Simulation summary

Cd2SeTe (R3m), at 3 GPa / PBEsol / unit-cell parameter a: 4.366 angstrom / density ρ: 6.085 g/cm^3 / ⟨dNN⟩: 2.633 angstrom / average Cd-site bond length (4 nearest neighbors): 2.676 angstrom
monoclinic HfWMo2N4 (C2/m), ε_biax = +1% in the (001) plane / SevenNet-l3i5 (machine-learned potential) / volume: 11 Å3/atom
orthorhombic NbZrTi2O8 (Imm2) / SevenNet-0 (machine-learned potential) (remark: without LO-TO splitting) / highest optical phonon frequency at Γ: 647 cm-1
awaruite (Ni3Fe) / r2SCAN / magnetic moment per atom: 1.3 μ_B/atom; vs observed: saturation moment per atom = 1.2 μB (Cu3Au type, 0 K, ordered state)
Co3Pd3In2Bi2 (Pmm2), +2% biaxial strain in the (010) plane / PBEsol / maximum distance from Co to its first-shell neighbors: 2.944 angstrom / perpendicular strain ε⊥ along the (010) normal: -1.024 %
tetragonal AlPO4 (I-4), uniaxially strained by -1.2% along [110] / revPBE / effective mass of electrons: 0.57 m_e
cubic CuCl (F-43m), cell parameters taken from CuBr / GFN1-xTB (tight binding) / bulk modulus K: 28 GPa; vs observed: unstrained CuCl (sphalerite, F-43m): bulk modulus = 39.3 GPa
orthorhombic-II HfO2, ε_biax = +2% in the (010) plane / LDA / calculated energy gap: 2.9 eV; vs observed: unstrained HfO2 (amorphous): band gap = 5.7 eV (electron energy loss spectroscopy)
cubic Mg3AsH3 (Pm-3m) / PET-OMat-S (machine-learned potential) / lowest optical-branch frequency at the BZ center (negative for an imaginary mode): -301.3 cm-1
Ag2NiInF7 weberite / r2SCAN / largest local spin magnetic moment μ_spin: 1.760 μB
monoclinic LiBiZrTiO6 (Cm) / PBE / average Li-site bond length (4 nearest neighbors): 2.126 angstrom
Na4Br3Cl (Pm-3m) / GW (G0W0@PBEsol) / calculated direct band gap: 6.934 eV